r2SCAN predicts that PbTi3 in Pm-3n has a calculated band gap Eg of 0.00 eV.
MS2 predicts that AlIrTa3Zr3 in R3 (1/1 superlattice) has a calculated band gap Eg of 0.00 eV.
B1WC predicts that Mg2P2Sr in I4/mmm has a calculated band gap Eg of 1.38 eV.
WC predicts that GeMg2N4Si in I-4 has a calculated band gap Eg of 3.45 eV.